{"formula": "CuAg2InTiSe4", "sg": "P-42m", "xc": "r2SCAN", "remark": "doubtful: the cell and its end members may not have kept one structure", "ΔH_mix relative to Ag3InTiSe4 (P-43m) and Cu3InTiSe4 (P-43m) [meV/atom]": -22.33}